Calculated properties

Within HSE06, ZrGeTe3Se in P21/m is found to have a calculated bandgap energy of 0.7 eV.

Within DD-r2SCANH with spin-orbit coupling, PbFCl-type BaHCl is found to have a calculated bandgap energy of 5.5 eV.

Within r2SCAN+rVV10, Bi1 Rh1 Y1 in F-43m is found to have a calculated bandgap energy of 0.0 eV.

BaTaNbO6 in P3c1 was studied in r²SCAN, where its calculated bandgap energy equals 4.4 eV.

Within r²SCAN, K1 Na1 O3 Pb2 in C2 is found to have a calculated bandgap energy of 1.8 eV.

TaO(PO4) in P4/n was studied in HSE06, where its calculated bandgap energy equals 5.5 eV.

Na1 O2 Sb1 in C2/c was studied in evGW0, where its calculated bandgap energy equals 3.3 eV.

Within HSE06, La1 Na1 Se4 Sn1 in Pmc21 is found to have a calculated bandgap energy of 0.6 eV.

Rb4LiBiSe in R3m was studied in HSE06, where its calculated bandgap energy equals 0.4 eV.

B1 F4 H3 Zn2 in Cm was studied in DD-RSH-CAM with spin-orbit coupling, where its calculated bandgap energy equals 8.5 eV.

As1 Cd2 I2 Li1 in I-4m2 was studied in HSE06, where its calculated bandgap energy equals 1.9 eV.

Within HSE06, Ba1 Ga1 O1 Sb1 in Pmc21 is found to have a calculated bandgap energy of 1.6 eV.